Calculated properties

r2SCAN+SOC predicts that Ba₂Au₄ZnGaIn₂ (#21) has a cell volume per atom of 24.5 A^3/atom.

PBEsol predicts that RuCuAl₆ (#225) has a cell volume per atom of 14.3 A^3/atom.

MACE-MPA-0 (machine-learned potential) predicts that Pd₃Sn₄ (#12) has a cell volume per atom of 21.2 A^3/atom.

LDA gives Sc2InN3 (I4/mmm) a cell volume per atom of 11.4 A^3/atom.

r2SCAN+rVV10 gives AlAsSiS (#156) a cell volume per atom of 22.6 A^3/atom.

LDA+U predicts that anti-ThCr2Si2-type Er₂BiO₂ has a cell volume per atom of 18.6 A^3/atom.

PBEsol gives La₃O₄Br (#123) a cell volume per atom of 19.4 A^3/atom.

r2SCAN gives Na₂PdS₂ (#36) a cell volume per atom of 19.9 A^3/atom.

r2SCAN gives HgZn₃S₂Se₂ (#6) (ε_[100] = +2%, uniaxial) a cell volume per atom of 22.9 A^3/atom.

PBEsol gives Ti₂ZnSn (#123) a cell volume per atom of 16.6 A^3/atom.

LDA predicts that Ti₃S₂Se₄ (#156) (+0.5% equibiaxial strain in (0001)) has a cell volume per atom of 19.2 A^3/atom.

BEEF-vdW gives Ba2Au3 (R-3m) a cell volume per atom of 34.0 A^3/atom.